ωB97M-V/SMD//B3LYP-D4 with no outer waters predicts that [B(C₆H₄O₂)(OH)₂]⁻(aq) (tetrahedral, singlet, ligand bound by 2 phenolic O; ligand, in any protonation state: catecholate) has an IAO charge on B of 0.91 e, an intrinsic atomic orbital charge on the catecholate ligand of -1.05 e, an average IAO charge per hydroxide ligand of -0.43 e and an IAO partial charge of the most positively charged hydrogen atom of 0.393 e. ωB97M-V/SMD//B3LYP-D4 with no outer waters predicts that [B(C₂O₄)(OH)₂]⁻(aq) (tetrahedral, singlet, ligand bound by 2 carboxyl O; ligand, in any protonation state: oxalate) has an IAO charge on B of 0.94 e, an intrinsic atomic orbital charge on the oxalate ligand of -1.14 e, an average IAO charge per hydroxide ligand of -0.40 e and an IAO partial charge of the most positively charged hydrogen atom of 0.403 e.